When W5Cu (No. 123) (at the lattice parameters of Nb5Cu) is calculated with DFT-LDA, the N(E) within ~0.2 eV of E_F is 0.658 states/eV per atom.

We ran r2SCAN meta-GGA on palladium monogermanide (No. 129) and found that its N(E) within ~0.2 eV of E_F is 0.220 states/eV per atom and its average v_F is 7.784 10⁵ m/s.

We ran r2SCAN meta-GGA on AuPt2Zn (I-4m2) (-3% biaxial strain in the (001) plane, other dimensions held) and found that its N(E) within ~0.2 eV of E_F is 0.546 states/eV per atom, its average v_F is 4.635 10⁵ m/s, its E_strained − E_unstrained is 39.49 meV/atom and its mean in-plane normal stress in the tension-positive convention is -14.87 GPa.

We ran vdW-DF-cx on W2C3 (No. 194) (at the lattice parameters of W2N3) and found that its N(E) within ~0.2 eV of E_F is 0.173 states/eV per atom.